Compound	System	Method	Remark	Isotropic ¹H hyperfine coupling [MHz]	Principal ¹H hyperfine value (smallest in size) [MHz]	Principal ¹H hyperfine value (middle in size) [MHz]	Principal ¹H hyperfine value (largest in size) [MHz]
In-Ga-Zn oxide (amorphous, 1:3:2 metal atomic ratio)	H atom (neighbours Zn at 1.94 Å (which has 4 O), In at 2.17 Å (5 O); nearest O at 2.21 and 2.25 Å) with the most spin in its sphere at interstitial H (charge 0; as H on metal; nearest metals Zn at 1.9 Å, In at 2.2 Å, Ga at 2.2 Å, Ga at 3.1 Å and Ga at 3.3 Å)	r2SCAN meta-GGA	a learned potential made the glass; the structure isn't a minimum in HSE06; this form is never the stable one in HSE06	1025	1021	1026	1028
amorphous In-Ga-Zn oxide (In:Ga:Zn = 5:1:3)	H atom (neighbours Ga at 1.68 Å (which has 3 O), In at 2.13 Å (5 O); nearest O at 2.74 and 2.75 Å) at an O vacancy holding one H (charge 0; as H on metal; the missing O was bonded to 2 In, 1 Ga and 1 Zn; nearest metals Ga at 2.0 Å, In at 2.1 Å, In at 2.2 Å, Zn at 2.4 Å and In at 3.4 Å)	r2SCAN meta-GGA	not checked against measurements; a learned potential made the glass; this form is never the stable one in HSE06	86.3	80.6	82.7	95.6